Fe₆Ni₈AlGa [Cmmm] by DFT (PBEsol) => net magnetization 1.2 μB/atom